{"formula": "La-doped monoclinic Hf0.5Zr0.5O2 (P21/c) with La on 6.25% of cation sites and charge-compensating vacancies on 1.56% of O sites", "case": "in-plane lattice fixed to the polar phase's (111) plane at +3% biaxial strain, most stable orientation of this phase, one Hf15Zr15La2O63 special quasirandom structure", "xc": "r2SCAN+rVV10", "effective coordination number around La": 6.1, "average length of bonds to La [Å]": 2.376, "effective coordination number around Hf": 6.6, "average length of bonds to Hf [Å]": 2.130, "effective coordination number around Zr": 6.6, "average length of bonds to Zr [Å]": 2.143}
{"formula": "the gas-phase dissociation Si(OMe)3(OtBu)⁺ → Si(OMe)2(OtBu) + OCH3⁺ (rearranged)", "xc": "ωB97M-V//ωB97X-D3(BJ)", "remark": "not checked against measurements", "reaction energy for dissociation at 0 K [eV]": 3.37}
{"formula": "clean Ge(001)-2×1, strained by −3.0% in its plane", "case": "reaction SiHCl3(g) → SiHCl2* + Cl* (dissociative adsorption; the two halves go to the two atoms of one dimer) at whichever two nearby dimer atoms give the lowest path (bare Ge and bare Ge), 2.41 nm² cell", "xc": "r2SCAN+rVV10", "d(Si–Ge) at the TS (bond formed) [Å]": 2.69, "d(Cl–Ge) at the TS (bond formed) [Å]": 2.54, "transition-state interatomic distance of the Si–Cl bond broken in the reaction [Å]": 2.20, "minimum possible magnitude of the imaginary frequency at the saddle point [1/cm]": 35}
{"formula": "[CoF2(H2O)4]⁺(aq)", "case": "octahedral structure, 2S + 1 = 1", "xc": "B3LYP-D4/C-PCM with no outer waters", "O-H bond distance (most positive H) [Å]": 0.975, "ZPE correction [kJ/mol]": 283.2, "CN of Co": 6}
{"formula": "sublimation Ga2(C4H7O2)2(Et)4(s) → Ga2(C4H7O2)2(Et)4(g) (C4H7O2 has SMILES CC(=O)C(C)[O-])", "case": "molecular crystal, P-1, Z = 2 per primitive cell, hypothetical packing taken from the Al analogue, ordered model of a disordered structure", "xc": "r2SCAN-D4//rev-vdW-DF2", "remark": "the same calculation in rev-vdW-DF2 missed its lab check on differences between like compounds", "sublimation energy excluding zero-point and thermal contributions [kJ/mol]": 124.8, "enthalpy of sublimation at 298 K, estimated as the static sublimation energy minus 2RT [kJ/mol]": 119.8, "D4 dispersion correction to the static sublimation energy [kJ/mol]": 76.9}
{"formula": "gas-phase dissociation WOCl4(PMe3)⁻ → WCl4(PMe3)⁻ + O", "xc": "ωB97M-V//ωB97X-D3(BJ)", "remark": "not checked against measurements", "reaction energy for dissociation at 0 K [eV]": 6.55}
{"formula": "Si36O75H6 model of amorphous SiO2 with a 1:6 OH-to-Si ratio", "case": "reaction Si-O + HF → Si-F + H-O of one molecule with one Si-O bond, one site chosen for a low-lying TS, d(Si–O) = 1.64 Å, ∠Si–O–Si = 120°, 4 O on the attacked Si, 2 Si on the leaving O", "xc": "r2SCAN+rVV10", "remark": "barely checked against measurements; the glass is a bond-switching model; probably about 0.2 eV too low, to judge by coupled cluster on molecules; counted from a lower form of the glass", "barrier height ΔE‡ relative to the infinitely separated molecule and glass [eV]": 0.49}
{"formula": "the gas-phase dissociative ionization e⁻ + Ta(NEt)I3 → Ta(NEt)I2 + I⁺ + 2 e⁻", "xc": "B2GP-PLYP-D3(BJ)//ωB97X-D3(BJ)", "remark": "not checked against measurements; includes a large, rough spin-orbit shift", "reaction threshold energy from thermochemistry at 0 K [eV]": 14.03}
{"formula": "isolated He⁰–O⁰ atom pair", "case": "lowest unrestricted SCF solution located", "xc": "scalar-relativistic r2SCAN", "spin-squared expectation value ⟨S²⟩ at 0.25 Å": 0.00, "spin-squared expectation value ⟨S²⟩ at 0.3 Å": 0.00, "spin-squared expectation value ⟨S²⟩ at 0.35 Å": 0.00, "spin-squared expectation value ⟨S²⟩ at 0.4 Å": 0.00, "spin-squared expectation value ⟨S²⟩ at 0.45 Å": 0.00, "spin-squared expectation value ⟨S²⟩ at 0.5 Å": 0.00}
{"formula": "isolated slab of 2 cation layers cleaved from bulk rutile TiO2 (P42/mnm) along the (101) plane", "case": "clean slab", "xc": "r2SCAN+rVV10", "remark": "not checked against measurements", "⟨d_M–O⟩ for surface μ_2-O [Å]": 1.82, "avg. Bader charge of surface O (CN = 2) [e]": -1.08, "⟨d_M–O⟩ for surface μ_3-O [Å]": 2.00, "avg. Bader charge of surface O (CN = 3) [e]": -1.20}
{"formula": "amorphous ternary oxide containing indium and zinc in a mole ratio of 1 to 5", "case": "O atom (bonded to 1 In and 3 Zn; 2.74 Å from the defect) at interstitial H (charge -1; as a hydroxyl; nearest metals Zn at 2.4 Å, Zn at 2.5 Å, In at 2.6 Å, Zn at 2.7 Å and In at 2.9 Å)", "xc": "HSE06 on r2SCAN geometries", "remark": "such values missed their lab check; a learned potential made the glass; it may ionize in a larger cell; metals trap two of the electrons, and in HSE06 such forms are almost never as stable as charge +1", "¹⁷O C_Q [MHz]": 2.40}
{"formula": "O2/β-Si3N4(0001) (clean surface)", "case": "undissociated, 0.67 molecules/nm²", "xc": "rev-vdW-DF2//r2SCAN+rVV10", "remark": "not checked against measurements; the surface is metastable, as it has a lower form; at best metastable, as a reacted form is lower in r2SCAN+rVV10", "adsorbate binding energy E_b (more negative = stronger binding) [eV]": -1.41}
{"formula": "HCOO adlayer on the Ir(211) surface", "case": "supercell area of 1.09 nm²", "xc": "r2SCAN+rVV10//rev-vdW-DF2", "average formation energy per adsorbate at a coverage of 8.2 nm⁻², relative to gas-phase H2O, CH4 and H2 [eV]": 1.35, "average formation energy per adsorbate at a coverage of 9.1 nm⁻², relative to gas-phase H2O, CH4 and H2 [eV]": 1.53, "average formation energy per adsorbate at a coverage of 11.0 nm⁻², relative to gas-phase H2O, CH4 and H2 [eV]": 1.93}
{"formula": "dehydrated amorphous SiO2 with 1.4 free OH groups per nm² and strained, exposed Si atoms", "case": "reaction SnCl4 → SnCl3* + Cl* (opening one of the surface's Si-O bonds), surface cell area 1.45 nm²", "xc": "ωB97M-V//r2SCAN+rVV10", "remark": "not checked against measurements; one patch of a glass that a learned potential made; the slab has a lower form", "ΔE_r for forming the adsorbed products from the non-interacting reactants [eV]": -2.46}
{"formula": "thermal ALD of Ru on Ru(0001) from Ru(MeCp)2, then (CH3)2NNH2", "case": "doses: 10 Pa for 2 s then 100 Pa for 10 s, with 5 s purges", "xc": "a mean-field microkinetic model on r2SCAN+rVV10//rev-vdW-DF2 (worse than guessing on published processes)", "remark": "this model missed its lab check; the model has no sink for the precursor's carbon, so any that stays limits growth; no growth of Ru, with solid C favoured; that may be false, as this functional puts deposition too far uphill", "net Ru deposition per ALD cycle at 100 °C [atoms/nm²]": 0.00, "net Ru deposition per ALD cycle at 200 °C [atoms/nm²]": 0.00, "net Ru deposition per ALD cycle at 300 °C [atoms/nm²]": 0.00, "net Ru deposition per ALD cycle at 400 °C [atoms/nm²]": 0.00}
{"formula": "CH3N(CH2)CH3 adsorbed on the W (110) facet", "xc": "rev-vdW-DF2", "remark": "this method missed its lab check", "E_f [CH4(g)/NH3(g)/H2(g) reference] [eV]": 1.28}
{"formula": "wurtzite AlN with Mg on 8.33% of the cation sites and Si on 8.33% of the cation sites", "case": "(0001) film at 0% biaxial strain, one quasi-random Al40Mg4Si4N48 cell, single domain", "xc": "r2SCAN+rVV10", "remark": "not checked against measurements", "second-order elastic constant C11 [GPa]": 391, "second-order elastic constant C12 [GPa]": 136, "second-order elastic constant C13 [GPa]": 106, "second-order elastic constant C33 [GPa]": 363, "second-order elastic constant C44 [GPa]": 117}
{"formula": "gaseous CdMe", "case": "name: methylcadmium", "xc": "ωB97M-V without VV10//ωB97X-D3(BJ)", "molecular dipole moment [D]": 0.07}
{"formula": "amorphous HfO2 film with TiN(001) top and bottom electrodes and 5.2 × 10¹⁴ cm⁻² of extra oxygen", "case": "Hf atom (bonded to 5 O at 1.89 to 2.12 Å; 3.5 Å from the defect's centre; 3.4 Å into the amorphous HfO2 from the electrode's outer plane) at La on Hf's site (2.9 Å into the amorphous HfO2 from the electrode's outer plane) in a stack", "xc": "LAK ΔSCF on r2SCAN geometries", "remark": "atoms' shifts narrowly missed their lab check; one small model of the interface; the stack has a lower, rebuilt form; includes a wider rearrangement of the stack; atoms move off their sites; the frozen core made Hf's shifts 21% too large in test molecules", "Hf 4f core-level shift (CLS) referenced to the same atom in the defect-free cell [eV]": -0.82}
{"formula": "amorphous InGaZnO4", "case": "reaction Ga-O + H2 → Ga-H + H-O of one molecule with one Ga-O bond, at one 2.01 Å bond picked as typical, with the attacked Ga bonded to 5 O, and the leaving O to 2 Ga and 2 Zn at angles of 89°, 106° and 126° to the bond", "xc": "r2SCAN+rVV10", "remark": "this method missed its lab check on reaction energies; a learned potential made the glass; other bonds change too; the search is unsure in glasses with a metal; reducing the cations instead may be far more favourable", "ΔE_rxn (vs. free molecule + empty glass, negative = favourable) [eV]": 1.14}
{"formula": "AbA/BcB/AbA/BaB-stacked 4L MoS2", "case": "anion positions in capital letters, lowest atomic plane first", "xc": "DFT-LDA", "remark": "not checked against measurements; the LDA lacks long-range dispersion", "binding energy per interface between layers [meV Å⁻²]": 12.73}
{"formula": "In-Ga-Zn oxide (amorphous, 3:1:1 metal atomic ratio)", "case": "Ga atom (bonded to 4 O; 3.69 Å from the defect) at interstitial H (charge -1; as H on metal; nearest metals Zn at 1.7 Å, In at 1.9 Å, In at 3.0 Å, In at 3.3 Å and Ga at 3.4 Å)", "xc": "HSE06 on r2SCAN geometries", "remark": "such values missed their lab check; a learned potential made the glass; usually not the lowest form at this charge", "⁷¹Ga quadrupole coupling C_Q (eQV_zz/h) [MHz]": 30.2}
{"formula": "Pt2NiGe", "sg": "Fmmm", "case": "r²SCAN geometry, a < b < c setting", "xc": "r2SCAN+SOC + Boltzmann transport with a constant mean free path", "remark": "the same calculation in r2SCAN missed its lab check; the mean Hall coefficient's sign depends on the scattering that is assumed", "ordinary R_H (B ∥ a, B → 0, 295 K) [×10⁻¹⁰ m³/C]": 27.0, "ordinary Hall effect (OHE) coefficient in a weak b-axis magnetic field at 295 K (negative for electrons) [×10⁻¹⁰ m³/C]": 13.4, "low-field ordinary Hall coefficient R_H at 295 K for B ∥ c [×10⁻¹⁰ m³/C]": 9.73, "direction-averaged initial slope dρ_H/dB of the ordinary Hall resistivity at 295 K (negative if electron-like) [×10⁻¹⁰ m³/C]": 16.7}
{"formula": "reaction HF + Sn(OH)2(CH3)(OSn(OH)2(CH3)) → SnF(OH)2(CH3) + Sn(OH)3(CH3) in aqueous solution", "case": "non-ionized species at 1 mol·L⁻¹ in pure water, solvent not modeled explicitly", "xc": "ωB97M-V/C-PCM//B3LYP-D4", "remark": "checked against only a few measurements", "free-energy change ΔG from reactants to products at 25 °C [kJ/mol]": -39.1}
{"formula": "ligand exchange [Ge(C2O4)(OH)2(H2O)2] + C2H2O4 → [Ge(C2O4)2(H2O)2] + 2 H2O in water", "case": "ligand, in any protonation state: oxalate", "xc": "r2SCAN-D4/SMD//B3LYP-D4 with 12 explicit outer waters", "remark": "not checked against measurements, and ωB97M-V/SMD's mean absolute error on binding constants is 1.8 log units", "base-10 logarithm of the equilibrium constant at 25 °C": 5.8}
{"formula": "lone Ir adatom at a square-microfaceted A step on Co(0001)", "xc": "transition-state theory on RPBE", "remark": "the same calculation in r2SCAN+rVV10 missed its lab check on barriers", "single-path rate of adatom descent at the step via the hopping mechanism at 25 °C [s⁻¹]": 5.8e-05, "single-path rate of adatom descent at the step via the hopping mechanism at 100 °C [s⁻¹]": 0.12, "single-path rate of adatom descent at the step via the hopping mechanism at 250 °C [s⁻¹]": 760, "single-path rate of adatom descent at the step via the hopping mechanism at 400 °C [s⁻¹]": 95000}
{"formula": "loss of one I atom from adsorbed SiI2 to the surface, forming SiI* and I*, on Si-terminated CoSi2(111)", "xc": "harmonic transition-state theory on r2SCAN+rVV10//rev-vdW-DF2", "remark": "the same calculation in rev-vdW-DF2 missed its lab check on barriers", "log10(k_1/s⁻¹), forward step, T = 200 °C": 10.9, "log10(k_1/s⁻¹), forward step, T = 300 °C": 11.2, "log10(k_1/s⁻¹), forward step, T = 400 °C": 11.4, "log10 of the backward rate constant in site⁻¹ s⁻¹ at 300 °C and unit coverages": 5.3, "log10 of the reaction probability per gas-surface collision at 300 °C": 0.0}
{"formula": "gaseous tris(dimethylamido)antimony (Sb(NMe2)3)", "case": "Sb atom (bonded to 3 N), isolated gas-phase molecule", "xc": "r2SCAN+rVV10", "shortest Sb–N bond length [Å]": 2.03, "max. Sb-N bond distance [Å]": 2.05}
{"formula": "nickel monosilicide", "sg": "Pnma", "case": "MnP-type, b < a < c, (010)[100] shear, all other stress components relaxed", "xc": "DFT (PBEsol)", "remark": "not well converged with the k-mesh, so an early peak may not be real", "Cauchy shear stress at 14.9% shear strain [GPa]": 15.1, "Cauchy shear stress at 15.8% shear strain [GPa]": 14.9, "Cauchy shear stress at 16.2% shear strain [GPa]": 7.61, "Cauchy shear stress at 16.6% shear strain [GPa]": 5.73, "Cauchy shear stress at 17.5% shear strain [GPa]": 4.52}
{"formula": "one Ti atom on a free-standing 1H-MoSe2 monolayer with a top-bottom Se vacancy pair at the closest possible separation", "xc": "r2SCAN+rVV10", "remark": "this method missed its lab check", "E_sheet + E_free atom − E_sheet+atom at the most stable site [eV]": 4.73, "energy at the penetration transition state, referenced to the free atom [eV]": -2.50, "ΔE at the most stable site vs. bulk Ti [eV]": 0.15, "E_f of the penetration transition state (μ_Ti = bulk Ti) [eV]": 2.37, "lowest-energy-site energy with respect to an adatom on the pristine monolayer [eV]": -2.75, "energy relative to an adatom on the pristine sheet at the transition state for passing through [eV]": -0.52}
{"formula": "ruthenium monosilicide", "sg": "Pm-3m", "case": "(100)-oriented surface, outer planes as cut: Ru/Si/Ru/Si at depths of 0.0/1.5/2.9/4.4 Å", "xc": "RPBE//rev-vdW-DF2", "remark": "not checked against measurements", "specific surface energy (at mid-range chemical potentials) [J/m2]": 2.58}
{"formula": "amorphous form of Ga2O3", "case": "H atom (of a hydroxyl; nearest O at 0.983 and 1.92 Å; its O has Ga at 1.88 Å (which has 4 O), Ga at 1.99 Å (5 O)) at interstitial H (charge +1; as a hydroxyl; nearest metals Ga at 2.4 Å, Ga at 2.5 Å, Ga at 2.7 Å, Ga at 3.1 Å and Ga at 3.3 Å)", "xc": "HSE06 on r2SCAN geometries", "remark": "such values missed their lab check, which had only other elements; a learned potential made the glass; includes a lasting rearrangement of the glass", "nuclear quadrupole coupling constant C_Q of ²H [MHz]": 0.238, "asymmetry parameter η of the electric field gradient tensor": 0.10}